First-principles data

Task: estimate the DFT (PBE) result for a 2D sheet of TiSeTe (remark: doubtful).
Answer: work function φ 4.82 eV

Q: What does r2SCAN meta-GGA give for a 2D sheet of TaMoS₄?
A: The work function φ is 6.10 eV.

Task: estimate the DFT (PBE) result for a 2D sheet of Mn₂VSbSe₅ (remark: doubtful).
Answer: work function φ 5.14 eV

Q: What does rev-vdW-DF2 give for a 2D sheet of ZnSiS₃ (at the lattice parameters of CdSiS₃) (remark: doubtful)?
A: The work function φ is 5.46 eV.